DFT results

1. HfZrGe2O8 [I-4], neutral Li interstitial, 24-atom cell: MS2 computed widest gap near the Fermi level 4.222 eV, computed gap between filled and empty levels 0.000 eV
2. TiSiO4 [F-43m]: DFT-PBE computed widest gap near the Fermi level 4.149 eV, computed gap between filled and empty levels 4.149 eV
3. monoclinic InGaAl4N6 [Cm, No. 8], neutral native gallium interstitial, calculated in a cell of 24 atoms: DFT (LDA) computed widest gap near the Fermi level 1.041 eV, computed gap between filled and empty levels 0.018 eV
4. rhombohedral CdPbSSe [R3m, No. 160]: DFT-PBEsol computed widest gap near the Fermi level 0.502 eV, computed gap between filled and empty levels 0.502 eV
5. pyrophanite (manganese titanate) [R-3, No. 148]: DFT (LDA) computed widest gap near the Fermi level 1.334 eV, computed gap between filled and empty levels 1.334 eV
6. monoclinic ordered Ge2.5Si0.5N4 [Pm, No. 6], neutral interstitial copper, calculated in a cell of 28 atoms: DFT (LDA) computed widest gap near the Fermi level 1.802 eV, computed gap between filled and empty levels 0.000 eV
7. Al2AsSb [R3m]: DFT (LDA) computed widest gap near the Fermi level 0.242 eV, computed gap between filled and empty levels 0.242 eV
8. monoclinic NaSb [P21/c, No. 14], neutral interstitial oxygen, calculated in a cell of 32 atoms: B3LYP+D3(BJ) computed widest gap near the Fermi level 1.490 eV, computed gap between filled and empty levels 1.490 eV [observed: undoped NaSb (P21/c): band gap 0.82 eV]
9. trigonal YScGaN3 [P3m1, No. 156]: DFT-r2SCAN computed widest gap near the Fermi level 1.075 eV, computed gap between filled and empty levels 1.075 eV
10. rhombohedral YScAl2N4 [R-3m, No. 166], substitutional sulfur on the nitrogen site (next to 3 Al and 3 Y), 1/16 substitution: DFT-PBEsol computed widest gap near the Fermi level 0.365 eV, computed gap between filled and empty levels 0.000 eV
11. ZnO [F-43m]: PBE0@PBE computed widest gap near the Fermi level 3.191 eV, computed gap between filled and empty levels 3.191 eV [observed: band gap 3.27 eV (zinc blende)]
12. trigonal ordered CuGa0.5In0.5O2 [P-3m1, No. 164], neutral antisite gallium on the copper sublattice, calculated in a cell of 32 atoms: DFT-PBEsol computed widest gap near the Fermi level 0.213 eV, computed gap between filled and empty levels 0.213 eV
13. cubic ordered Ba0.75Ca0.25H2 [Pm-3m, No. 221]: DFT-HSE06 computed widest gap near the Fermi level 1.519 eV, computed gap between filled and empty levels 1.519 eV
14. trigonal ordered WS1.5Se0.5 [P3m1, No. 156], neutral interstitial hydrogen, calculated in a cell of 24 atoms: optB88-vdW computed widest gap near the Fermi level 0.608 eV, computed gap between filled and empty levels 0.000 eV
15. monoclinic ordered Hg0.4Zn0.6S [Cm, No. 8], neutral vacancy on the sulfur sublattice (site 4 of 5), calculated in a cell of 30 atoms: DFT-r2SCAN computed widest gap near the Fermi level 0.783 eV, computed gap between filled and empty levels 0.783 eV
16. HfSnO4 [Cmmm], neutral O vacancy (next to 2 Hf and 1 Sn), 24-atom cell: PBE0@PBE computed widest gap near the Fermi level 3.992 eV, computed gap between filled and empty levels 3.992 eV